First-principles data

PET-OMAD-S (machine-learned potential) run on Ge3Se4O2 (P1), (010)-plane biaxial strain: -2.4% finished: E(ε) − E(0) = 4.080 meV atom⁻¹, average in-plane normal stress (+ tensile, − compressive) = -1.373 GPa
PET-OMat-S (machine-learned potential) run on SnBe2GeAs4 (I-4), (001)-plane biaxial strain: +2% finished: E(ε) − E(0) = 5.759 meV atom⁻¹, average in-plane normal stress (+ tensile, − compressive) = 2.112 GPa
DFT-PBEsol run on AlGa2P2As (I-4m2), (001)-plane biaxial strain: -1.5% finished: E(ε) − E(0) = 4.152 meV atom⁻¹, average in-plane normal stress (+ tensile, − compressive) = -2.010 GPa
MACE-MPA-0 (machine-learned potential) run on L12 FeNi3 (Pm-3m), (001)-plane biaxial strain: +2.4% finished: E(ε) − E(0) = 10.34 meV atom⁻¹, average in-plane normal stress (+ tensile, − compressive) = 5.789 GPa
PET-OMAD-S+D3(BJ) (machine-learned potential) run on scrutinyite (lead dioxide), -1% [100] uniaxial strain finished: E(ε) − E(0) = 0.354 meV atom⁻¹, stress along the uniaxial loading direction (positive for tension) = -0.816 GPa
SevenNet-0 (machine-learned potential) run on wurtzite beryllium oxide (P6_3mc), +1.2% [1-100] uniaxial strain finished: E(ε) − E(0) = 1.085 meV atom⁻¹, stress along the uniaxial loading direction (positive for tension) = 4.081 GPa
MACE-MPA-0 (machine-learned potential) run on yttrium pentaphosphide (P2_1/m), +1.6% [010] uniaxial strain finished: E(ε) − E(0) = 1.695 meV atom⁻¹, stress along the uniaxial loading direction (positive for tension) = 1.629 GPa
DFT-PBEsol run on ferroelectric LiNbO3 (R3c), +1% biaxial strain in the (11-20) plane finished: E(ε) − E(0) = 1.557 meV atom⁻¹, average in-plane normal stress (+ tensile, − compressive) = 2.335 GPa
MACE-MPA-0 (machine-learned potential) run on SnAl2MgO6 (R3), (0001)-plane biaxial strain: +0.5% finished: E(ε) − E(0) = 0.660 meV atom⁻¹, average in-plane normal stress (+ tensile, − compressive) = 2.091 GPa
r2SCAN+D3(BJ) run on SnZr2S2Se4 (P3m1), +1.2% [11-20] uniaxial strain finished: E(ε) − E(0) = 1.258 meV atom⁻¹, stress along the uniaxial loading direction (positive for tension) = 1.341 GPa
PET-OMAD-S (machine-learned potential) run on CdAg2SiSe3Te (Cm), (100)-plane biaxial strain: -1.5% finished: E(ε) − E(0) = 2.347 meV atom⁻¹, average in-plane normal stress (+ tensile, − compressive) = -0.925 GPa
DFT-r2SCAN run on NaFeS3 (R-3), +1% biaxial strain in the (0001) plane finished: E(ε) − E(0) = 1.680 meV atom⁻¹, average in-plane normal stress (+ tensile, − compressive) = 1.383 GPa
PET-OMat-S (machine-learned potential) run on Al2InSc2N5 (C2/m), (001)-plane biaxial strain: +1% finished: E(ε) − E(0) = 2.477 meV atom⁻¹, average in-plane normal stress (+ tensile, − compressive) = 3.642 GPa
WC run on GeSi2 (P3m1), -2.4% uniaxial strain along [0001] finished: E(ε) − E(0) = 6.414 meV atom⁻¹, stress along the uniaxial loading direction (positive for tension) = -4.067 GPa
PET-OMAD-S+D3(BJ) (machine-learned potential) run on Mg2SSe (I-42d), -3% (001) biaxial strain, out-of-plane dimension fixed finished: E(ε) − E(0) = 15.89 meV atom⁻¹, average in-plane normal stress (+ tensile, − compressive) = -3.839 GPa
PET-MAD-S 1.6 (machine-learned potential) run on alumina (R3m), +3% (0001) biaxial strain, out-of-plane dimension fixed finished: E(ε) − E(0) = 29.33 meV atom⁻¹, average in-plane normal stress (+ tensile, − compressive) = 16.14 GPa
SevenNet-0+D3(BJ) (machine-learned potential) run on indium monosulfide (R-3m), +1.5% [11-20]/[0001] shear strain finished: E(ε) − E(0) = 0.153 meV atom⁻¹, stress in shear = 0.124 GPa
DFT-PBEsol run on silver aluminum selenide (P3m1), -1.5% [1-100] uniaxial strain finished: E(ε) − E(0) = 1.261 meV atom⁻¹, stress along the uniaxial loading direction (positive for tension) = -1.279 GPa
DFT-r2SCAN run on Ca6ZrSe8 (Fm-3m), +2.4% biaxial strain in the (111) plane finished: E(ε) − E(0) = 8.305 meV atom⁻¹, average in-plane normal stress (+ tensile, − compressive) = 1.971 GPa
DFT-HSE06 run on Heusler GaMnCo2 (Fm-3m), (111)-plane biaxial strain: +1% (remark: doubtful) finished: E(ε) − E(0) = 2.129 meV atom⁻¹, average in-plane normal stress (+ tensile, − compressive) = 2.671 GPa
DFT-r2SCAN run on beta-tellurium trioxide, uniaxial ε_[0001] = +3%, ε⊥ = 0 finished: E(ε) − E(0) = 9.443 meV atom⁻¹, stress along the uniaxial loading direction (positive for tension) = 8.625 GPa
DFT-HSE06 run on eta-AuSn4 (Ccce), +1.6% uniaxial strain along [100] (remark: doubtful) finished: E(ε) − E(0) = 1.003 meV atom⁻¹
TPSSh run on RbCsGeCl4 (I4mm), uniaxial ε_[110] = +2%, ε⊥ = 0 finished: E(ε) − E(0) = -0.409 meV atom⁻¹, stress along the uniaxial loading direction (positive for tension) = 0.583 GPa
DFT-PBEsol run on 2H-CuYO2, (0001)-plane biaxial strain: +0.5% finished: E(ε) − E(0) = 0.455 meV atom⁻¹, average in-plane normal stress (+ tensile, − compressive) = 0.964 GPa
PBEsol+D3(BJ) run on ZnTe (F-43m), +1.6% uniaxial strain along [111], other dimensions held finished: E(ε) − E(0) = 2.054 meV atom⁻¹, stress along the uniaxial loading direction (positive for tension) = 1.566 GPa
PET-MAD-S 1.6 (machine-learned potential) run on alpha-Sn (Fd-3m), +3% biaxial strain in the (001) plane finished: E(ε) − E(0) = 10.04 meV atom⁻¹, average in-plane normal stress (+ tensile, − compressive) = 1.518 GPa
PET-OMat-S (machine-learned potential) run on BeCN2 (I-4m2), -2% [001] uniaxial strain finished: E(ε) − E(0) = 4.730 meV atom⁻¹, stress along the uniaxial loading direction (positive for tension) = -7.519 GPa
N12 run on Ga2In3P4Sb (R3m), (0001)-plane biaxial strain: +1.6% finished: E(ε) − E(0) = 5.063 meV atom⁻¹, average in-plane normal stress (+ tensile, − compressive) = 2.093 GPa
MACE-MPA-0 (machine-learned potential) run on ZnCs2F5 (P4/mmm), +2% (001) biaxial strain, out-of-plane dimension fixed finished: E(ε) − E(0) = 2.463 meV atom⁻¹, average in-plane normal stress (+ tensile, − compressive) = 0.766 GPa
DFT-r2SCAN run on Au3Cs3P2 (R-3m), +0.75% [11-20] uniaxial strain finished: E(ε) − E(0) = 0.087 meV atom⁻¹, stress along the uniaxial loading direction (positive for tension) = 0.112 GPa
DFT-r2SCAN run on GaAl2P3 (I-4m2), +2.4% uniaxial strain along [001] finished: E(ε) − E(0) = 3.570 meV atom⁻¹, stress along the uniaxial loading direction (positive for tension) = 2.421 GPa
EDIP (force field) run on wurtzite silicon carbide, +1.6% [1-100] uniaxial strain finished: E(ε) − E(0) = 3.118 meV atom⁻¹, stress along the uniaxial loading direction (positive for tension) = 6.016 GPa